Formula  Symmetry  Theory  Density of states at the Fermi level [per eV per atom]
BiSn4Sr3  No. 140  r2SCAN meta-GGA  0.54
Ga2GeY2  No. 12  r2SCAN meta-GGA  0.43
Sc3Pt2Ga9  Immm  r2SCAN meta-GGA  0.32
GaLa4Pt  No. 11  r2SCAN meta-GGA  0.95
Cu5Ga  No. 189  r2SCAN meta-GGA  0.27
TaZn6Zr  No. 123  r2SCAN meta-GGA  0.46
ScZr5Ni6  Immm  r2SCAN meta-GGA  0.85
RuSnY  No. 62  r2SCAN meta-GGA  0.61
BGa2Mg3Rh3  No. 189  r2SCAN meta-GGA  0.30
Ti2Ni5Cu  I4/mmm  r2SCAN meta-GGA  1.20
IrPdTi2  No. 123  r2SCAN meta-GGA  0.70
Chevrel-phase Mo6S8Yb  -  r2SCAN meta-GGA  0.79
Pd3Sc4Zn2  No. 12  r2SCAN meta-GGA  0.56
ε-FeSi-type NiSi  -  r2SCAN meta-GGA  0.30
Al3MgPd12  No. 123  r2SCAN meta-GGA  0.78
LaZn2Ge2  I4/mmm  r2SCAN meta-GGA  0.38
GePd3Sb4Sr2  No. 115  r2SCAN meta-GGA  0.34
In6LaMg6  No. 71  r2SCAN meta-GGA  0.32
Y8CuZn2  C2/m  r2SCAN meta-GGA  0.65
B2 AuCd  -  r2SCAN meta-GGA  0.24
Lu3Os  No. 62  r2SCAN meta-GGA  0.62
AuPt3Sr2Zn4  No. 115  r2SCAN meta-GGA  0.33
Ba2NiRuO6  P63/mmc  r2SCAN+U  0.30
CoFeSi  No. 189  r2SCAN meta-GGA  0.35
BiCu  No. 51  r2SCAN+rVV10  0.29
GaSc2Sn3  No. 141  r2SCAN meta-GGA  0.44
CaAl2Si2  P-3m1  r2SCAN meta-GGA  0.091
CaFeSn3  No. 107  r2SCAN meta-GGA  0.51
F8Pu3  No. 221  r2SCAN+U  0.75
La2P3Rh4Zn  No. 115  r2SCAN meta-GGA  0.52
AlGa8Mg6  No. 148  r2SCAN meta-GGA  0.39
La2MnPd4As3  P-4m2  r2SCAN meta-GGA  0.44